First-principles data

[r²SCAN+rVV10] ε-GaSe: phonon thermal conductivity κph in the direction where it is highest, from the Boltzmann equation with r2SCAN at room temperature = 25.96 W/(m K)
[r²SCAN+rVV10] cubic BaSnO3 (#221): phonon thermal conductivity κph in the direction where it is highest, from the Boltzmann equation with r2SCAN at room temperature = 9.09 W/(m K)
[r²SCAN+rVV10] orthorhombic CdInSbTe (#31), temperature: 300: phonon thermal conductivity κph in the direction where it is highest, from the Boltzmann equation with r2SCAN at room temperature = 5.31 W/(m K), mean κ_lat at room temperature with no phonon–isotope scattering (r2SCAN phonon BTE) = 4.81 W/(m K), proportion of heat-carrying phonon scattering due to four-phonon interactions in an r2SCAN BTE calculation at room temperature = 22.7 %, cutoff MFP giving half of the total lattice thermal conductivity at room temperature by the BTE with the r2SCAN meta-GGA = 163.9 nm, κph,a (300 K, r2SCAN BTE) = 5.31 W/(m K), lattice thermal conductivity along the b axis at room temperature (BTE, r2SCAN) = 4.19 W/(m K)
[DFT-r2SCAN] Dy2TeSe2 (Immm): phonon thermal conductivity κph in the direction where it is highest, from the Boltzmann equation with r2SCAN at room temperature = 4.35 W/(m K)
[DFT-r2SCAN] rhombohedral ZnInAsTe (#160): phonon thermal conductivity κph in the direction where it is highest, from the Boltzmann equation with r2SCAN at room temperature = 12.58 W/(m K)
[DFT-r2SCAN] Li3AlH6 (R-3): phonon thermal conductivity κph in the direction where it is highest, from the Boltzmann equation with r2SCAN at room temperature = 6.95 W/(m K)
[r²SCAN+rVV10] NbI2Br2 (Immm): phonon thermal conductivity κph in the direction where it is highest, from the Boltzmann equation with r2SCAN at room temperature = 2.74 W/(m K)
[DFT-r2SCAN] triclinic Cu2InGaTeS3 (#1): phonon thermal conductivity κph in the direction where it is highest, from the Boltzmann equation with r2SCAN at room temperature = 6.08 W/(m K)
[DFT-r2SCAN] tetragonal Cd2ZrO4 (#95): phonon thermal conductivity κph in the direction where it is highest, from the Boltzmann equation with r2SCAN at room temperature = 5.57 W/(m K)
[DFT-r2SCAN] Ag2InGaTe4 (I-4): phonon thermal conductivity κph in the direction where it is highest, from the Boltzmann equation with r2SCAN at room temperature = 1.72 W/(m K)
[DFT-r2SCAN] Ga3AlN4 (Pmn21), temperature: 300: phonon thermal conductivity κph in the direction where it is highest, from the Boltzmann equation with r2SCAN at room temperature = 134.25 W/(m K), mean κ_lat at room temperature with no phonon–isotope scattering (r2SCAN phonon BTE) = 141.65 W/(m K), proportion of heat-carrying phonon scattering due to four-phonon interactions in an r2SCAN BTE calculation at room temperature = 3.0 %, cutoff MFP giving half of the total lattice thermal conductivity at room temperature by the BTE with the r2SCAN meta-GGA = 642.4 nm, κph,a (300 K, r2SCAN BTE) = 133.24 W/(m K), lattice thermal conductivity along the b axis at room temperature (BTE, r2SCAN) = 128.52 W/(m K)
[DFT-r2SCAN] orthorhombic In2O3 (#60): phonon thermal conductivity κph in the direction where it is highest, from the Boltzmann equation with r2SCAN at room temperature = 11.97 W/(m K)